Computed values

tetragonal Al4PdNi15 in P4/mmm, tetragonal by DFT-r2SCAN => modulus of elasticity in shear 97 GPa, modulus of elasticity 251 GPa
tetragonal ZnIr4La2Ge3 in P-4m2, tetragonal by DFT-r2SCAN => modulus of elasticity in shear 45 GPa, modulus of elasticity 122 GPa
rhombohedral NiCuS2 in R3m, rhombohedral by DFT-PBEsol => modulus of elasticity in shear 30 GPa, modulus of elasticity 83 GPa
orthorhombic CdYCaNaF8 in Pmmm, orthorhombic by DFT-r2SCAN => modulus of elasticity in shear 40 GPa, modulus of elasticity 104 GPa
orthorhombic AlMn2CrB4 in Pmmm, orthorhombic, spin-unpolarized by DFT-r2SCAN => modulus of elasticity in shear 194 GPa, modulus of elasticity 470 GPa
TiIrPt2 in P4/mmm by DFT-r2SCAN => modulus of elasticity in shear 149 GPa, modulus of elasticity 381 GPa
tetragonal SnThN in P4/nmm, tetragonal by DFT-r2SCAN => modulus of elasticity in shear 32 GPa, modulus of elasticity 84 GPa
trigonal Be3Ta2 in P-3m1, trigonal by DFT-r2SCAN => modulus of elasticity in shear 123 GPa, modulus of elasticity 299 GPa
monoclinic Rh2Sc3Y2 in C2/m, monoclinic by DFT-PBEsol => modulus of elasticity in shear 26 GPa, modulus of elasticity 69 GPa
orthorhombic GaMg7 in Pmmn, orthorhombic by DFT-r2SCAN => modulus of elasticity in shear 15 GPa, modulus of elasticity 40 GPa
tetragonal ordered Hg0.75Cd0.25S in I-42m, tetragonal by r2SCAN+rVV10 => modulus of elasticity in shear 14 GPa, modulus of elasticity 38 GPa
monoclinic Sc3YO6 in P2_1/m, monoclinic by DFT-r2SCAN => modulus of elasticity in shear 91 GPa, modulus of elasticity 235 GPa
LaVN3 in P1 by DFT-r2SCAN => modulus of elasticity in shear 69 GPa, modulus of elasticity 177 GPa
HfVO4 in C2/m by DFT-r2SCAN => modulus of elasticity in shear 53 GPa, modulus of elasticity 142 GPa
CdGeO3 ilmenite in R-3, rhombohedral by r2SCAN+rVV10 => modulus of elasticity in shear 62 GPa, modulus of elasticity 167 GPa
YSBr in Pmmn by r2SCAN+rVV10 => modulus of elasticity in shear 17 GPa, modulus of elasticity 43 GPa
monoclinic In4SiO8 in C2/m, monoclinic by DFT-r2SCAN => modulus of elasticity in shear 36 GPa, modulus of elasticity 93 GPa
orthorhombic MgCs2Te2 in Ibam, orthorhombic by r2SCAN+rVV10 => modulus of elasticity in shear 5 GPa, modulus of elasticity 13 GPa
NdTe in Fm-3m by DFT-r2SCAN => modulus of elasticity in shear 25 GPa, modulus of elasticity 65 GPa
Sr3Ac2Sn4 in P21/c by r2SCAN+rVV10 => modulus of elasticity in shear 28 GPa, modulus of elasticity 68 GPa
ZnNiGeO4 in P4122 by r2SCAN+U => modulus of elasticity in shear 83 GPa, modulus of elasticity 218 GPa
TaFeSi in Pnma by DFT-r2SCAN => modulus of elasticity in shear 114 GPa, modulus of elasticity 286 GPa
FeIr3 in Pm-3m by DFT-r2SCAN => modulus of elasticity in shear 162 GPa, modulus of elasticity 414 GPa
Zn2BeTe3 in Cc by r2SCAN+rVV10 => modulus of elasticity in shear 30 GPa, modulus of elasticity 76 GPa
orthorhombic TiZn2ON2 in Cmc2_1, orthorhombic by DFT-r2SCAN => modulus of elasticity in shear 51 GPa, modulus of elasticity 135 GPa
TiGeTe4 in Cmc21 by r2SCAN+rVV10 => modulus of elasticity in shear 21 GPa, modulus of elasticity 50 GPa
orthorhombic Sc6SbSe4 in Cmcm, orthorhombic by r2SCAN+rVV10 => modulus of elasticity in shear 39 GPa, modulus of elasticity 102 GPa
rhombohedral Sc2AsS in R-3m, rhombohedral by DFT (LDA) => modulus of elasticity in shear 69 GPa, modulus of elasticity 170 GPa
tetragonal HgBa2 in I4/mmm, tetragonal by r2SCAN+rVV10 => modulus of elasticity in shear 10 GPa, modulus of elasticity 24 GPa
orthorhombic CoTi5 in Cmcm, orthorhombic by DFT-r2SCAN => modulus of elasticity in shear 48 GPa, modulus of elasticity 129 GPa
Mn2FeReO6 in P21/c by DFT-r2SCAN => modulus of elasticity in shear 68 GPa, modulus of elasticity 181 GPa
monoclinic Cr2F5 in C2/c, monoclinic by r2SCAN+rVV10 => modulus of elasticity in shear 34 GPa, modulus of elasticity 85 GPa